Simulation summary

MgBeS2 in I-42d; r2SCAN; net magnetic moment 0.00 μB per atom
barium sulphide in Pm-3m, #221; r2SCAN; net magnetic moment 0.00 μB per atom
barium metavanadate in Pbcn, #60; r2SCAN; net magnetic moment 0.00 μB per atom
Ga$_2$SrB$_2$O$_7$ in Cmcm, #63; r2SCANh; net magnetic moment 0.00 μB per atom
ordered Hf$_{0.5}$Ti$_{0.5}$Se$_2$ in P2/m, #10; r2SCAN+rVV10; net magnetic moment 0.00 μB per atom
tantalum silicide Ta$_3$Si$_2$ in P4/mbm, #127; r2SCAN; net magnetic moment 0.00 μB per atom
strontium copper oxide SrCu$_2$O$_2$ in I4$_1$/amd, #141; r2SCAN+rVV10; net magnetic moment 0.00 μB per atom
TaAs$_6$O$_{12}$ in R-3, #148; r2SCAN; net magnetic moment 0.00 μB per atom